H diffusion along the Σ19 (116)[1-10] symmetric tilt grain boundary in bcc Mo | r²SCAN (remark: this method missed its lab check) | activation energy including any defect formation (along [1-10]): 0.18 eV | activation energy including any defect formation (along [33-1]): 1.18 eV | activation energy in the easiest direction minus the bulk's: 0.00 eV | activation energy in the easiest direction minus the bulk's, plus the segregation energy: -0.97 eV
a-InGaZnO4 surface at a coverage of 6.9 OH/nm², band of the O-H stretch of OH bonded to Ga (one mode per cell) at the reacting site after the step O-MoO2Cl* + H2O → O-MoO2(OH)* + HCl (earlier: MoO2Cl2 binds at O-H and loses Cl as HCl), cell covering 1.2 square nanometres | r2SCAN+rVV10 (remark: such values missed their lab check in r2SCAN+rVV10; one small patch, and a learned potential made the glass; the product may have lower forms) | harmonic wavenumber: 3805 cm-1 | anharmonic wavenumber (Morse estimate): 3619 cm-1 | harmonic wavenumber with D in place of H: 2770 cm-1
monoclinic hafnium dioxide, complex formed by a nitrogen atom occupying an oxygen lattice site and a tin atom occupying a hafnium lattice site, charge state +2, total spin 1/2, O site with CN = 3 (avg. O–Hf 2.08 Å), point group ≈ C1 | r2SCAN on HSE06 geometries | net spin on all the Hf atoms: 0.01 electrons | net spin on all the N atoms: 0.77 electrons | net spin on all the O atoms: 0.23 electrons | net spin on all the Sn atoms: 0.00 electrons
reaction Rh(CH2CHCH2)(CO)2* → Rh(CO)2* + CH2CHCH2* on Si-terminated MnP-type RhSi(011) (axes b < a < c) precovered with 3.8 CH2CHCH2 per nm², 1.58 nm² of surface per periodic cell | optB88-vdW//rev-vdW-DF2 (remark: the same calculation in rev-vdW-DF2 missed its lab check on clean surfaces' barriers; the layer has a lower arrangement that the search missed; the saddle has no imaginary mode on a rigid slab; the surface itself rearranges; any barrier to entering the layer is left out) | energy of the transition state relative to the gas-phase reactant: -1.32 eV